Simulation summary

- the gas-phase protolysis In(CH3)3 + CH3C(O)OH → In(CH3C(O)O)(CH3)2 + CH4: ωB97X-D3(BJ) d(In–O) of the new bond in the first product 2.24 Å, Mayer bond order of the new In-O bond in the first product 0.83, Hirshfeld stockholder charge on the first product's indium atom 0.64 e, distance between the newly bonded H and C atoms in the second product 1.10 Å, MBO of the newly formed H–C bond in product 2 1.00
- second transition state for In–O bond cleavage by aqueous Cl⁻ in the In₂O₃ cluster model In(OH)₂(H₂O)-OIn(OH)₂(H₂O), 3 further explicit waters, etchant at 1 mol/L, a path on which the metal first binds the new group; at this point: In-O breaks: B3LYP-D4/C-PCM In–O(leaving group) distance 2.939 Å, imaginary frequency (absolute value) 111 cm⁻¹